Simulation summary

Compound, Space group, System, Method, Remark, Result
gas-phase ion-pair formation e⁻ + InMe(OMe) → In(OMe)⁺ + CH3⁻ + e⁻, -, -, PBE0-D3(BJ)//ωB97X-D3(BJ), not checked against measurements, 0 K thermochemical threshold energy 8.91 eV
gas-phase dissociation AlCl(OEt) → AlCl + OEt, -, -, r2SCAN-D4//ωB97X-D3(BJ), not checked against measurements; a structure keeps a stray imaginary mode, dissociation energy at 0 K 2.91 eV
B1 MgO, -, "Mg vacancy, charge +1, spin 3/2, about C2v symmetry, nucleus: O with 5 Mg at 2.01 to 2.05 Å, 3.07 Å from the atom with the most spin", DFT-HSE06, "HSE06, which gave the structure, may spread the hole too far", smallest-magnitude principal value of the ¹⁷O hyperfine tensor 1.58 MHz; oxygen-17 hyperfine interaction tensor eigenvalue with the middle absolute value -1.97 MHz; principal component of A(¹⁷O) with the largest absolute value -3.25 MHz; core correction A1c to the ¹⁷O Fermi-contact hyperfine coupling 2.19 MHz
the gas-phase dissociative electron attachment e⁻ + InMe3(NCMe) → InMe3⁻ + MeCN, -, NCMe: acetonitrile, r2SCAN-D4//ωB97X-D3(BJ), not checked against measurements, 0 K thermochemical threshold energy 0.13 eV
amorphous SiCN:H with a hydrogen content of 39 at.% (simulation cell Si36N22C28H54), -, "reaction Si-CH3 + H2 → Si-H + CH4 of one molecule with one Si-CH3 bond, single typical site: bond length 1.87 Å, Si under attack with 2 N and 2 C neighbors, departing C with 3 H and 1 Si neighbors and angles to the bond of 107°, 111° and 115°", rev-vdW-DF2 on r2SCAN+rVV10 geometries, the same calculation in r2SCAN+rVV10 missed its lab check on reaction energies; the glass is a bond-switching model, "energy of reaction (referenced to the free gas and pristine glass, with the byproduct desorbed to the gas phase, negative when favorable) -0.17 eV"
"amorphous Si3N4 film surface with NH2 and NH site densities of 4.3 and 4.3 nm⁻², respectively", -, "reaction [CHO2]* + Hf(NMe2)4 → NMe2* + [CHO2]Hf(NMe2)3 (Hf(NMe2)4 = tetrakis(dimethylamido)hafnium) at a full inhibitor layer of HCOOH (bound by HCOOH + NH2* → CHO2* + NH3; 4.3 per nm²), less one molecule per cell,, simulation cell cross-section 1.16 nm²", optB88-vdW//r2SCAN+rVV10, not checked against measurements; its edge-sharing tetrahedra may be unusually reactive; one patch of a glass that a learned potential made; the slab has a lower form, "final-state energy with products adsorbed, relative to reactants at infinite separation -1.73 eV; ΔE, separated reactants → separated products -0.78 eV"
gas-phase dissociative ionization e⁻ + NMe2Pr → nPr⁺ (rearranged) + NMe2 + 2 e⁻, -, "parent molecule: N,N-dimethylpropylamine", r2SCAN-D4//ωB97X-D3(BJ), -, 0 K thermochemical threshold energy 10.11 eV
gaseous PdF2, -, -, ωB97M-V//PBE0-D3(BJ), spin-orbit coupling is treated only roughly; a ground state's spin is unsure, "broken-symmetry singlet–triplet energy difference, E(BS singlet) − E(triplet) 4.0 kJ/mol"
hydroxylated monoclinic ZrO2(-111) facet bearing 4.5 bridging OH groups per square nanometer, -, "bis(ethylcyclopentadienyl)ruthenium adsorbed on a full inhibitor layer of butanethiol (bound by BuSH + OH* → C4H9S* + H2O; 3.0 per nm²), 10 Pa gas pressure, 1.33 nm² cell", transition-state theory on HSE06-D3(BJ)//r2SCAN+rVV10, not checked against measurements; with estimated vibrations, "log10(equilibrium coverage) of the molecularly adsorbed species at 250 °C, as a fraction of sites and with reactions neglected -6.4"
reaction MoF2* + H* → MoF* + HF* on the Mo(321) surface, -, -, harmonic transition-state theory on RPBE//rev-vdW-DF2, "the path may rise further; only an estimate, as no saddle converged", "log10 of the forward reaction rate per site in s⁻¹ at unit coverages and 200 °C -11.6; log10 of the forward reaction rate per site in s⁻¹ at unit coverages and 300 °C -7.4; log10 of the forward reaction rate per site in s⁻¹ at unit coverages and 400 °C -4.5; log10 of the reverse rate constant in s⁻¹ at 300 °C, per site at unit coverages 2.2"
amorphous In-Zn oxide (In:Zn = 1:5), -, "Zn atom (bonded to 4 O; 3.19 Å from the defect) at interstitial H (charge -1; as H on metal; nearest metals Zn at 1.7 Å, Zn at 1.9 Å, Zn at 2.3 Å, Zn at 2.6 Å and Zn at 3.1 Å)", HSE06 on r2SCAN geometries, such values missed their lab check; a learned potential made the glass; usually not the lowest form at this charge, nuclear quadrupole coupling constant C_Q of ⁶⁷Zn -18.0 MHz
uncharged aqueous species [Cu(C2F3O2)(H2O)3], -, "distorted tetrahedral, singlet, ligand bound by 1 carboxyl O; ligand, in any protonation state: trifluoroacetate", B3LYP-D4/C-PCM with no outer waters, -, O–H bond length for the most positively charged H 0.971 Å; ZPE 259.4 kJ/mol; coordination number of copper 4
gaseous SiCl2, -, name: silicon dichloride, PBE0-D3(BJ)//ωB97X-D3(BJ), not checked against measurements, vertical electron affinity EA_v 1.04 eV; vertical detachment energy (VDE) of the anion 1.52 eV
ZrN, Fm-3m, "dissolved Al, rich limits set by the pure elements or spontaneous vacancies, ignoring other compounds", optB86b-vdW on r2SCAN geometries, not checked against measurements, "equilibrium activation energy for diffusion by the interstitial mechanism, relative to its most stable site (Zr-rich limit) 8.11 eV; equilibrium activation energy for diffusion by the interstitial mechanism, relative to its most stable site (N-rich limit) 10.93 eV"
"process e⁻ + AuCl(N2) → AuCl⁻ + N2 (DEA, gas phase)", -, -, CCSD(T)//ωB97X-D3(BJ), not checked against measurements, 0 K thermochemical threshold energy -0.96 eV
amorphous In-Ga-Zn oxide (In:Ga:Zn = 10:1:1), -, "O atom (bonded to 4 In; 3.11 Å from the defect) at an O vacancy holding two H (charge +2; as one H on metal and a hydroxyl; the missing O was bonded to 3 In; nearest metals In at 1.8 Å, In at 2.3 Å, In at 2.3 Å, In at 3.2 Å and In at 3.6 Å)", LAK on r2SCAN geometries, such values missed their lab check; a learned potential made the glass, ¹⁷O quadrupolar coupling constant C_Q -1.10 MHz
diamond cubic Si, -, "substitutional Re impurity, charge state -1, free-carrier scattering neglected", r2SCAN + T-matrix and Boltzmann transport, this method missed its lab check on dopants that give free carriers, critical defect concentration for a 10% drop in κL at room temperature 1.7e+18 per cm³; critical defect concentration for a 50% drop in κL at room temperature 4.2e+19 per cm³
step Al(CH3CH(CH2)CH3)Cl2* → AlCl2* + CH3CH(CH2)CH3* on the Al/Co-terminated CoAl(110) surface, -, -, r2SCAN+rVV10//rev-vdW-DF2, this method puts whole depositions too far uphill; the slab's lower magnetic state isn't used, reaction energy with each species adsorbed separately -0.46 eV
B-doped wurtzite AlN with B on 16.7% of cation sites, -, "(0001) epitaxial film, +2% biaxial strain, alloy modeled by one Al40B8N48 SQS", DFT-PBEsol, not checked against measurements, "ε11^S (static, ⊥ c) 9.88; εzz (static, z ∥ c) at constant strain 10.83"
"*N2H4 → *NH2NH + *H on CH2CHCH2*-precovered Rh(111), 2.0 CH2CHCH2* nm⁻²", -, cell cross-section 1.01 nm^2, harmonic transition-state theory on RPBE//rev-vdW-DF2, any barrier to entering the layer is left out, "log10(sr) at 300 °C, with sr the reactive sticking coefficient without blocking by the layer -7.9"
"the aqueous conversion of [Fe(C3H4N2)(H2O)5]²⁺ (octahedral, quintet, ligand bound by 1 ring N, protonated at ring N) to [Fe(C3H4N2)(H2O)4]²⁺ (trigonal bipyramidal, quintet, ligand bound by 1 ring N, protonated at ring N)", -, "balanced by liquid water; ligand, in any protonation state: pyrazole", ωB97M-V/SMD//B3LYP-D4 with no outer waters, not checked against measurements, standard Gibbs free energy change at 25 °C 14.0 kJ/mol
oxygen vacancy near the a-HfO2/a-SiO2 interface, -, "mixed Hf/Si coordination (1 Hf, 1 Si), 0.3 Å inside a-HfO2 from interface 1", DFT-r2SCAN, one site in one model; a lower structure may be missing; the same calculation in HSE06 missed its lab check, defect level (+2/0) above EV of a-HfO2 2.38 eV
rhombohedral Bi3Se4, "R-3m, no. 166", relaxed using the r2SCAN functional, LAK, "without dispersion, so weakly bound layers or chains may lie too far apart", "(ρ₀λ)_a, constant mean free path 24.2 ×10⁻¹⁶ Ω m²; (ρ₀λ)_c, constant mean free path 100 ×10⁻¹⁶ Ω m²; ρλ product (constant mean free path, from the direction-averaged conductivity) 32.4 ×10⁻¹⁶ Ω m²"
gaseous ZnEtCl, -, name: chloro(ethyl)zinc, PBE0-D3(BJ)//ωB97X-D3(BJ), -, vertical IE 10.06 eV